Simulation summary

- triclinic CaY2MoO6 (P1, triclinic): r2SCAN+U and HSE06 effective e33 along the optimum direction 0.93 C/m2, largest longitudinal piezoelectric modulus d 6.1 pC/N, maximum shear piezoelectric coefficient d 7.3 pC/N, magnitude of the hydrostatic piezoelectric strain constant 4.9 pC/N, maximum longitudinal piezoelectric voltage coefficient g33* 45.0 mV m/N, square of the maximum thickness-mode electromechanical coupling factor 3.7 %
- wurtzite AlAs (P63mc): r²SCAN Frohlich coupling strength for holes 0.322, hole-polaron binding energy Eb 16 meV, polaron effective mass mp* (holes) 0.84 m₀, ⟨ħω_LO⟩ 49 meV
- rhombohedral SrZnCr2O8 (R-3, rhombohedral): r²SCAN (remark: without LO-TO splitting) maximum zone-center phonon frequency (no LO-TO splitting) 959 1/cm
- In3Ga2F9 (R-3c): r²SCAN (remark: has imaginary modes; without LO-TO splitting) maximum zone-center phonon frequency (no LO-TO splitting) 552 1/cm
- cubic ordered In0.25Al0.75Sb (P-43m, cubic), p-type conduction: r2SCAN with spin–orbit coupling (remark: The undoped crystal's own electrons and holes change the coefficient by 10 μV/K or more up to 10¹⁸ per cm³ at 900 K, and the second set's often at heavier doping and lower temperature too. Those values hang on the gap, and on giving electrons and holes the same relaxation time. r2SCAN usually makes a gap too narrow. HSE06 gives these bands a gap of 1.27 eV) absolute Seebeck coefficient S(T = 300 K) at doping level N = 1e+18 cm⁻³ 439 μV/K, absolute Seebeck coefficient S(T = 300 K) at doping level N = 1e+19 cm⁻³ 246 μV/K, absolute Seebeck coefficient S(T = 300 K) at doping level N = 1e+20 cm⁻³ 91 μV/K, absolute Seebeck coefficient S(T = 300 K) at doping level N = 1e+21 cm⁻³ 29 μV/K
- monoclinic K2TcI6 (P2_1/c, monoclinic): r2SCAN+rVV10 K root mean square displacement (1D RMSD) at 0 K 0.075 angstrom, Tc root mean square displacement (1D RMSD) at 0 K 0.043 angstrom, I root mean square displacement (1D RMSD) at 0 K 0.050 angstrom
- orthorhombic BaIn2O4 (Pnma, orthorhombic), absolute temperature 300 K: r²SCAN phonon thermal conductivity 6.2 W/(m K), κL (isotopically pure) 6.2 W/(m K), lattice thermal conductivity at a grain size of 100 nm 4.2 W/(m K), lattice thermal diffusivity 2.5 mm²/s, CV/V 2.45 MJ/(m³ K), anharmonic phonon linewidth as a percentage of phonon frequency (weighted by heat capacity) 2.2
- Mg2TaVO6 (R3): r2SCAN+U (remark: without LO-TO splitting) maximum zone-center phonon frequency (no LO-TO splitting) 794 1/cm
- orthorhombic BaP10 (Cmc2_1, orthorhombic): r²SCAN (remark: signs depend on the cell's orientation) NLO coefficient d33 29.6 pm/V, NLO coefficient d32 -11.5 pm/V, NLO coefficient d31 8.75 pm/V
- Ba3Ta2MoO9 (P-3m1): r2SCAN+U (remark: may be too low, without LO-TO splitting) frequency of the highest phonon mode 768 1/cm
- SrCa3Sn4O12 (Pm): r²SCAN NLO coefficient d_powder 0.36 pm/V, max. d_SHG (all polarizations parallel) 0.49 pm/V, Miller coefficient 0.014 pm/V
- NbF4 (I4/mmm): r2SCAN+rVV10 and HSE06 ωLO,max 767 1/cm
- MgFeF4 (Cmmm): r2SCAN+U and HSE06 frequency of the strongest IR mode 351 1/cm, integrated molar absorption coefficient of the strongest IR band 495 km/mol, total intensity of the IR-active modes 1546 km/mol, ωLO,max 608 1/cm
- Be2SnGeP4 (I-4): r²SCAN (remark: signs depend on the cell's orientation) NLO coefficient d14 31.4 pm/V, NLO coefficient d31 -5.47 pm/V
- tetragonal CeY4N5 (I4/m, tetragonal): r²SCAN Ce root mean square displacement (1D RMSD) at 0 K 0.030 angstrom, Y root mean square displacement (1D RMSD) at 0 K 0.034 angstrom, N root mean square displacement (1D RMSD) at 0 K 0.058 angstrom
- cubic Ba6ZrO8 (Fm-3m, cubic), conduction-band electrons: HSE06 with spin–orbit coupling (S²σ/τ)_max at T = 300 K 11 ×10¹⁰ W/(m K² s), (S²σ/τ)_max at T = 600 K 38 ×10¹⁰ W/(m K² s), (S²σ/τ)_max at T = 900 K 70 ×10¹⁰ W/(m K² s)